crystal, case, theory, remark, result
the gas-phase abstraction GaF3 + H → GaF2 + HF, -, ωB97M-V//ωB97X-D3(BJ), -, enthalpy change of the reaction at 298 K -56.4 kJ mol⁻¹; reaction Gibbs energy Δ_rG at 100 °C and 1 bar -73.4 kJ mol⁻¹; reaction Gibbs energy Δ_rG at 200 °C and 1 bar -77.6 kJ mol⁻¹; reaction Gibbs energy Δ_rG at 300 °C and 1 bar -81.6 kJ mol⁻¹; reaction Gibbs energy Δ_rG at 400 °C and 1 bar -85.4 kJ mol⁻¹
B27 titanium monosilicide, -, r²SCAN + spin-orbit coupling, not checked against measurements, "Sharvin conductance per unit area through the (111) plane 0.241 ×10¹⁵ S/m²; ⟨G/A⟩ in the ballistic limit, averaged over all plane normals 0.238 ×10¹⁵ S/m²"
AsH₃(ads) on clean Rh(111), "coverage 1.01 per nm², intact", rev-vdW-DF2, "the same calculation in r2SCAN+rVV10 missed its lab check; at best metastable, as a reacted form is lower in r2SCAN+rVV10", "E_slab+ads − E_slab − E_ads,free -1.29 eV"
amorphous phase of In-Ga-Zn-O with 1:1:2 cation stoichiometry, "O atom (neighbours Ga at 1.85 Å (which has 4 O), In at 2.08 Å (5 O), In at 2.19 Å (4 O); 3.57 Å from the defect) at an O vacancy (charge 0; the missing O was bonded to 1 In, 1 Ga and 2 Zn; nearest metals Zn at 1.6 Å, In at 1.9 Å, Zn at 2.3 Å, Ga at 2.5 Å and Zn at 3.2 Å)", r²SCAN with half a core hole, such values missed their lab check; a learned potential made the glass; it may ionize in a larger cell; includes a lasting rearrangement of the glass, "O K-edge XANES onset shift (same atom, with defect minus without) -0.64 eV; O K-edge NEXAFS centroid shift referenced to the same atom without the defect -0.10 eV"
amorphous SiO₂ film surface with an areal OH density of 4.1/nm², "reaction C2H3O2* + NH3 → AcOH + NH2* at a full inhibitor layer of acetic acid (bound by AcOH + OH* → C2H3O2* + H2O; 3.4 per nm²), 1.45 nm² cell, gas at 10 Pa", transition-state theory on optB88-vdW//r²SCAN+rVV10, r2SCAN+rVV10 missed its lab check on layers' densities and losses; one patch of a glass that a learned potential made; the slab has a lower form, "Arrhenius desorption energy E_des of the gaseous product, T = 250 °C 0.65 eV; log10 k_des (k_des in s⁻¹) for the gaseous product at 250 °C 10.6"
the gas-phase reaction Zr(MeCp)Et3 → Zr(MeCp)Et2 + Et, -, a collision-limit estimate on PBE0-D3(BJ), not checked against measurements, log10 of an upper bound on the high-pressure rate constant in s⁻¹ at 200 °C -7.8; log10 of an upper bound on the high-pressure rate constant in s⁻¹ at 300 °C -3.0; log10 of an upper bound on the high-pressure rate constant in s⁻¹ at 400 °C 0.4
otherwise bare Si(001)-2×1 surface with a full top layer of Ge atoms, "reaction GeH4(g) → GeH3* + H* (dissociative adsorption) at the two atoms of one dimer (bare Ge and bare Ge), 2.36 nm² cell", HSE06-D3(BJ)//r²SCAN+rVV10, not checked against measurements, "adsorption energy prior to reaction, negative for binding -0.46 eV; reaction energy from separated reactants to product -1.81 eV"
gaseous Zn(iBu)⁻, "singlet, anion of: isobutylzinc", ωB97X-D3(BJ), -, ZPE 3.238 eV
zero-bias junction of w-Al₀.₆₇Sc₀.₃₃N(0001) with Ti-terminated TiN(111) on both sides, "8 cation planes thick, ordered alloy with zigzag chains of the rarer cation, rock-salt TiN strained to fit the film, single domain, with 1/3 N added for each outermost cation at its top interface, polarized toward the top interface, at the interface that the polarization points toward", r²SCAN+rVV10, not checked against measurements; the electrode is strained by up to 5.6%, "film–electrode spacing, measured from the outermost cations to the first electrode plane 2.95 Å; Δz_buckling (first electrode layer) 0.28 Å; Q_Bader/A of the electrode's nearer half 3.46 e/nm²; mean Bader charge q_Bader of the film's outermost N -2.12 e; signed distance from the film's outermost cation plane to its outermost nitrogen atom (outward positive) 1.78 Å"
the aqueous cleavage of the Si-C bond of Si(OSiH3)3-CH3 (a cluster model of a low-k organosilicate) by two HF, "3 further explicit waters, etchant at 1 mol/L, its parts already together, associative path", r²SCAN-D4/SMD//B3LYP-D4, this method missed its lab check, "ΔG_RC relative to isolated reactants (T = 25 °C) 31.8 kJ mol⁻¹; relative Gibbs energy of TS1 (Si-F bond forming and H transfer, 25 °C, separated reactants taken as zero) 80.2 kJ mol⁻¹; free energy of the adduct intermediate relative to the isolated reactants at 25 °C 67.3 kJ mol⁻¹; G_rel of TS2 (Si–C scission + 2 H transfers, 25 °C, zero at isolated reactants) 159.0 kJ mol⁻¹; Gibbs free energy change from the separated reactants to the product complex at 25 °C -66.5 kJ mol⁻¹"
aqueous cleavage of the B-O bond of [B(OH)F2-OSiH3]⁻ (a cluster model of borosilicate glass) by HF with H3O⁺, "3 further explicit waters, etchant at 1 mol/L, its parts already together, dissociative path", ωB97M-V/C-PCM//B3LYP-D4, this method missed its lab check, Gibbs free energy barrier at 25 °C (largest rise from the reactants or any preceding minimum) 32.7 kJ mol⁻¹; base-10 logarithm of the per-bond Eyring rate in s⁻¹ at 25 °C and a pre-associated etchant concentration of 1 mol L⁻¹ 7.1
single gas-phase pair of neutral S and Os atoms, "lowest electronic state found, classical scattering by the repulsive part of the potential, by centre-of-mass energy", scalar-relativistic MP2, "not checked against measurements; far from CCSD(T), as second order isn't enough", momentum transfer cross-section σ_mt at a collision energy of 100 eV 3.92 Å²; momentum transfer cross-section σ_mt at a collision energy of 300 eV 2.52 Å²; momentum transfer cross-section σ_mt at a collision energy of 1000 eV 1.36 Å²; momentum transfer cross-section σ_mt at a collision energy of 3000 eV 0.697 Å²
one N atom filling a monovacancy 0.7 Å beneath the Mo(111) surface, N relaxes off the site, r²SCAN+rVV10 on rescaled rev-vdW-DF2 geometries, the same calculation in rev-vdW-DF2 missed its lab check on pure metals, "energy change on replacing one molybdenum atom with nitrogen drawn from gaseous NH₃ less 3/2 H₂, the removed atom going to solid molybdenum 0.91 eV; energy of the impurity at this site relative to the same kind of site 5.2 Å deep (negative means more stable here) -1.84 eV"
free-standing β-Ga₂O₃ (001) slab (C2/m phase) with 6 cation layers, "indexed on a 12.2 × 3.0 × 5.8 Å cell, 2×1 cell, with 1 × (O replaced by 2 Cl) on each face per 37 Å² cell", r²SCAN+rVV10, not checked against measurements, surface excess stress parallel to the cell edge of length 6.08 Å (positive values indicate tension) -0.24 N/m; surface stress in the in-plane direction orthogonal to the 6.08 Å edge of the surface cell (positive values tensile) -0.83 N/m; magnitude of the surface shear stress along the 6.08 Å cell edge 0.23 N/m
one N atom replacing one O atom in amorphous In-Zn oxide (In:Zn atomic ratio 2:1), mean over sites, HSE06 hybrid DFT, "a learned potential made the glass; not checked against measurements, and a related check on crystals missed", "energy of the oxygen vacancy filling reaction with half a molecule of N₂ (defect charge +2 unfilled and -1 filled, Fermi level at the conduction band minimum, negative if favoured) 2.17 eV"
reaction Ru(acac)* + H* → Ru* + Hacac* on Ru(0001), "Hacac: acetylacetone (enol), acac: acetylacetonate", r²SCAN+rVV10//rev-vdW-DF2, the same calculation in rev-vdW-DF2 missed its lab check, activation barrier from reactants adsorbed at infinite separation 1.80 eV